First-principles data

Crystal & Space group & Functional & Result \\
\hline
C2H9Ag2N2S3Sb & Pc & r²SCAN+rVV10 and r²SCAN & elastic constant C46 -2.9 GPa \\
orthorhombic La3FeO6 & No. 36 & r²SCAN+U and HSE06 & elastic constant C11 190 GPa; elastic constant C12 75.4 GPa; elastic constant C13 88.1 GPa; elastic constant C22 190 GPa; elastic constant C23 89.2 GPa; elastic constant C33 232 GPa \\